Crystal & Symmetry & Functional & Result \\
\hline
zirconium aluminum antimonide (Zr$_5$Al$_2$Sb) & I4/mcm & r2SCAN & average Bader volume of Zr 18.7 Å³; average Bader volume of Al 22.4 Å³; average Bader volume of Sb 31.0 Å³ \\
CsCaScBr6 & P312 & r2SCAN+rVV10 & average Bader volume of Cs 39.8 Å³; average Bader volume of Ca 13.6 Å³; average Bader volume of Sc 10.4 Å³; average Bader volume of Br 41.6 Å³ \\
strontium magnesium bismuth iodide (SrMgBiI) & R-3m & r2SCAN+rVV10 & average Bader volume of Sr 21.0 Å³; average Bader volume of Mg 8.3 Å³; average Bader volume of Bi 59.9 Å³; average Bader volume of I 56.5 Å³ \\
VOI$_2$ & Immm & r2SCAN+U+rVV10 & average Bader volume of V 9.5 Å³; average Bader volume of O 14.0 Å³; average Bader volume of I 38.8 Å³ \\
V$_3$WCr$_2$ intermetallic & P4/mmm & r2SCAN & average Bader volume of V 11.1 Å³; average Bader volume of W 18.8 Å³; average Bader volume of Cr 14.0 Å³ \\
potassium barium mercury selenide (K$_2$BaHg$_2$Se$_4$) & C2/m & r2SCAN+rVV10 & average Bader volume of K 23.1 Å³; average Bader volume of Ba 26.4 Å³; average Bader volume of Hg 25.7 Å³; average Bader volume of Se 38.8 Å³ \\
GaMo4Se8 & R3m & r2SCAN & average Bader volume of Ga 14.7 Å³; average Bader volume of Mo 14.2 Å³; average Bader volume of Se 24.7 Å³ \\
barium lanthanum tantalum oxide (Ba$_2$LaTaO$_6$) & P2$_1$/c & r2SCAN & average Bader volume of Ba 23.7 Å³; average Bader volume of La 17.8 Å³; average Bader volume of Ta 9.0 Å³; average Bader volume of O 14.6 Å³ \\
C5H2N2O6U & C2/c & r2SCAN+rVV10 & average Bader volume of U 14.8 Å³; average Bader volume of C 7.4 Å³; average Bader volume of O 16.4 Å³; average Bader volume of N 13.7 Å³; average Bader volume of H 3.4 Å³ \\
Y$_4$ZnGa$_3$ intermetallic & Imm2 & r2SCAN & average Bader volume of Y 18.2 Å³; average Bader volume of Zn 28.5 Å³; average Bader volume of Ga 29.8 Å³ \\
magnesium manganese plutonium oxide (Mg$_2$MnPuO$_6$) & R3 & r2SCAN+U & average Bader volume of Mg 4.7 Å³; average Bader volume of Mn 7.0 Å³; average Bader volume of Pu 15.8 Å³; average Bader volume of O 13.3 Å³ \\
(H$_3$O)$_2$SnF$_6$·2H$_2$O & P2$_1$/c & r2SCAN+rVV10 & average Bader volume of Sn 9.3 Å³; average Bader volume of O 19.3 Å³; average Bader volume of H 1.5 Å³; average Bader volume of F 16.2 Å³ \\
YFe$_2$GeC & Cmcm & r2SCAN & average Bader volume of Y 13.8 Å³; average Bader volume of Fe 12.5 Å³; average Bader volume of Ge 18.3 Å³; average Bader volume of C 13.8 Å³ \\
Sr2Ag4Zn3 & Fmmm & r2SCAN & average Bader volume of Sr 19.0 Å³; average Bader volume of Ag 23.9 Å³; average Bader volume of Zn 18.8 Å³ \\
alpha-manganese sulfide & - & r2SCAN & average Bader volume of Mn 11.2 Å³; average Bader volume of S 23.3 Å³ \\
La2Mg4IrAu & Amm2 & r2SCAN & average Bader volume of La 26.3 Å³; average Bader volume of Mg 12.4 Å³; average Bader volume of Ir 45.9 Å³; average Bader volume of Au 42.3 Å³ \\
TiTa$_5$Mo$_6$ intermetallic & Immm & r2SCAN & average Bader volume of Ti 10.2 Å³; average Bader volume of Ta 15.7 Å³; average Bader volume of Mo 18.2 Å³ \\
potassium yttrium copper phosphide (KYCu$_2$P$_2$) & P-3m1 & r2SCAN & average Bader volume of K 21.0 Å³; average Bader volume of Y 14.3 Å³; average Bader volume of Cu 16.6 Å³; average Bader volume of P 25.9 Å³ \\
ErCo12B6 & #166 & r2SCAN & average Bader volume of Er 14.9 Å³; average Bader volume of Co 10.3 Å³; average Bader volume of B 7.7 Å³ \\
Sr$_3$TeSe$_2$ & P-3m1 & r2SCAN+rVV10 & average Bader volume of Sr 19.9 Å³; average Bader volume of Te 50.2 Å³; average Bader volume of Se 42.5 Å³ \\
C$_7$H$_{18}$Br$_2$N$_4$OPdS & P-1 & r2SCAN+rVV10 & average Bader volume of N 12.3 Å³; average Bader volume of H 5.5 Å³; average Bader volume of Pd 20.0 Å³; average Bader volume of C 9.1 Å³; average Bader volume of O 17.0 Å³; average Bader volume of S 16.5 Å³ \\
YIrAl$_{11}$ intermetallic & C2/m & r2SCAN & average Bader volume of Y 16.5 Å³; average Bader volume of Ir 39.0 Å³; average Bader volume of Al 14.6 Å³ \\
Y$_6$GaTe$_3$Se$_2$ & C2/m & r2SCAN+rVV10 & average Bader volume of Y 16.8 Å³; average Bader volume of Ga 35.0 Å³; average Bader volume of Te 40.0 Å³; average Bader volume of Se 32.5 Å³ \\
palladium iridium oxide (PdIrO$_4$) & I4$_1$md & r2SCAN & average Bader volume of Pd 11.3 Å³; average Bader volume of Ir 11.7 Å³; average Bader volume of O 10.4 Å³ \\